Computed values

* barium platinum tantalum oxide BaPtTaO$_{6}$ [P312]: r2SCAN DOS at E$_{F}$ 0.15 per eV per atom
* Ba3Zn8 [Immm]: r2SCAN DOS at E$_{F}$ 0.69 per eV per atom
* NbNi4Cu [F-43m]: r2SCAN DOS at E$_{F}$ 0.50 per eV per atom
* Ca$_{3}$RhZn$_{2}$ intermetallic [Pnma]: r2SCAN DOS at E$_{F}$ 0.52 per eV per atom
* scandium tantalum nitride Sc$_{4}$TaN$_{5}$ [Immm]: r2SCAN DOS at E$_{F}$ 0.17 per eV per atom
* BaSbF [P2$_{1}$/m]: r2SCAN+rVV10 DOS at E$_{F}$ 0.087 per eV per atom
* Mo4MnSiB2 [I4/mcm]: r2SCAN DOS at E$_{F}$ 0.53 per eV per atom
* Hf5In3B [P63/mcm]: r2SCAN DOS at E$_{F}$ 0.48 per eV per atom
* Sc3RuAl3Ge2 [P-62m]: r2SCAN DOS at E$_{F}$ 0.23 per eV per atom
* Ba$_{3}$CuIn$_{2}$ intermetallic [C2/c]: r2SCAN DOS at E$_{F}$ 0.75 per eV per atom
* AuSb$_{3}$Se$_{3}$ [P2$_{1}$/m]: r2SCAN+rVV10 DOS at E$_{F}$ 0.31 per eV per atom
* rubidium palladium hydride RbPdH$_{2}$ [Cmcm]: r2SCAN DOS at E$_{F}$ 0.14 per eV per atom